Calculated properties

formula  system  method  remark  result
supported Pd_5 cluster on bare GaAs(110)  lowest form found, unreacted with the surface  r2SCAN+rVV10  this method missed its lab check; an atom lies within the surface; a larger cell may hold a lower, longer shape; rests on an intact structure that is metastable against reacting with the surface  −E_form per atom of the adsorbed cluster, relative to isolated adatoms (positive = stable) -0.05 eV; binding energy per atom relative to free atoms (positive = bound) 3.88 eV; energy cost of dividing into two surface-bound clusters with 3 and 2 atoms 0.13 eV
adsorbed Fe cluster of size n = 6 on Co(0001)  lowest form found, unreacted with the surface  r2SCAN+rVV10  this method missed its lab check  −E_form per atom of the adsorbed cluster, relative to isolated adatoms (positive = stable) 0.28 eV; binding energy of one atom to the rest of the adsorbed cluster, relative to an isolated adatom (positive if bound) 0.33 eV; excess energy per atom relative to the bulk metal 0.52 eV; binding energy per atom relative to free atoms (positive = bound) 4.37 eV; energy cost of dividing into two surface-bound clusters with 4 and 2 atoms 0.58 eV; energy cost of dividing into two surface-bound clusters with 3 and 3 atoms 0.42 eV
a 5-atom Nb cluster on TiN(111), with a full layer of NH in the places of the next N  lowest form found, unreacted with the surface  RPBE  the same calculation in r2SCAN+rVV10 missed its lab check; a much lower form may have been missed; a larger cell may hold a lower, longer shape; rests on an intact structure that is metastable against reacting with the surface; an idealized termination; the flat form isn't level  −E_form per atom of the adsorbed cluster, relative to isolated adatoms (positive = stable) 0.37 eV; binding energy of one atom to the rest of the adsorbed cluster, relative to an isolated adatom (positive if bound) 0.31 eV; excess energy per atom relative to the bulk metal 1.79 eV; binding energy per atom relative to free atoms (positive = bound) 4.59 eV; energy cost of dividing into two surface-bound clusters with 3 and 2 atoms 0.79 eV
Nb_4 on unpassivated Si(100) p(2×2) (buckled-dimer reconstruction)  lowest form found, unreacted with the surface  PBEsol  the same calculation in r2SCAN+rVV10 missed its lab check; an atom lies within the surface; may include a change of the surface itself; the intact adatom is only metastable; a cluster fell apart in this method; the flat form isn't level  −E_form per atom of the adsorbed cluster, relative to isolated adatoms (positive = stable) 0.35 eV
supported Bi_4 cluster on bare GaN(10-10)  lowest form found, unreacted with the surface  rev-vdW-DF2  the same calculation in r2SCAN+rVV10 missed its lab check  −E_form per atom of the adsorbed cluster, relative to isolated adatoms (positive = stable) 0.92 eV; binding energy of one atom to the rest of the adsorbed cluster, relative to an isolated adatom (positive if bound) 1.75 eV; binding energy per atom relative to free atoms (positive = bound) 3.19 eV; energy cost of dividing into two surface-bound clusters with 2 and 2 atoms 0.75 eV
Al_n cluster (n = 6) on silylated α-cristobalite SiO2(101) (OSiMe3 coverage 2.4 nm⁻², OH coverage 2.4 nm⁻²)  lowest form found, unreacted with the surface  HSE06+D3(BJ)//r2SCAN+rVV10  the same calculation in r2SCAN+rVV10 missed its lab check; may include a change of the surface itself; an atom lies within the surface; includes the cost of raising sunken adatoms to the surface; rests on an intact structure that is metastable against reacting with the surface  −E_form per atom of the adsorbed cluster, relative to isolated adatoms (positive = stable) 1.14 eV
a 2-atom Zn cluster on bare RuO2(110)  lowest form found, unreacted with the surface  RPBE  the same calculation in r2SCAN+rVV10 missed its lab check; the slab's magnetism may be an artefact  −E_form per atom of the adsorbed cluster, relative to isolated adatoms (positive = stable) 0.51 eV; binding energy of one atom to the rest of the adsorbed cluster, relative to an isolated adatom (positive if bound) 1.03 eV; excess energy per atom relative to the bulk metal -0.28 eV; binding energy per atom relative to free atoms (positive = bound) 1.02 eV
Fe_2 adsorbed on the (2×1) O/W(110) surface with 0.50 ML O in triply coordinated sites  lowest form found, including any reaction with the surface  RPBE  the same calculation in r2SCAN+rVV10 missed its lab check; it reacts with the surface, and a lower structure may well be missing  −E_form per atom of the adsorbed cluster, relative to isolated adatoms (positive = stable) 0.17 eV; excess energy per atom relative to the bulk metal 1.14 eV; binding energy per atom relative to free atoms (positive = bound) 3.13 eV
Pd_5 cluster on the clean wurtzite ZnO(10-10) surface  lowest form found, unreacted with the surface  PBEsol  the same calculation in r2SCAN+rVV10 missed its lab check  −E_form per atom of the adsorbed cluster, relative to isolated adatoms (positive = stable) 0.98 eV; binding energy of one atom to the rest of the adsorbed cluster, relative to an isolated adatom (positive if bound) 1.41 eV; excess energy per atom relative to the bulk metal 1.39 eV; binding energy per atom relative to free atoms (positive = bound) 3.05 eV; energy cost of dividing into two surface-bound clusters with 3 and 2 atoms 2.16 eV
Rh_2 on unpassivated Ge(100) p(2×2) (buckled-dimer reconstruction)  lowest form found, including any reaction with the surface  PBEsol  the same calculation in r2SCAN+rVV10 missed its lab check; an atom lies within the surface; the lowest form lies wholly beneath the top layer; it reacts with the surface, and a lower structure may well be missing  −E_form per atom of the adsorbed cluster, relative to isolated adatoms (positive = stable) -0.49 eV; excess energy per atom relative to the bulk metal -0.14 eV